Task: estimate the PET-MAD-S 1.6 (machine-learned potential) result for PbSiC2 (P3m1).
Answer: GH 89.91 GPa, Young's modulus (Voigt–Reuss–Hill average) 223.8 GPa, elastic stiffness coefficient c11 277.3 GPa, elastic stiffness coefficient c12 84.59 GPa, elastic stiffness coefficient c13 66.43 GPa and elastic stiffness coefficient c33 326.2 GPa

Task: estimate the GGA-PBE result for Sr2RuNbO6 (P4/mmm) (+1% uniaxial strain along [110]) (remark: doubtful).
Answer: spin polarization near the Fermi level -45.53 %

Q: What does GGA-PBEsol give for Rh2CdSn (Fm-3m)?
A: The atomic volume is 16 Å³ per atom.

Measurements on CdGa2Se4 (I-4) find a = 5.743, c = 10.73 Å (defect chalcopyrite, 298 K) and a density of 5.32 g/cm³ (defect chalcopyrite).
Q: What does GGA-PBE give for defect chalcopyrite CdGa2Se4 (I-4)?
A: The cell parameter a is 5.869 Å, the c-axis lattice parameter is 10.98 Å, the density is 4.986 g/cm³, the average nearest-neighbor distance ⟨dNN⟩ is 2.489 Å, the shortest Cd nearest-neighbour distance is 2.687 Å and the maximum first-shell bond length around cadmium is 2.687 Å.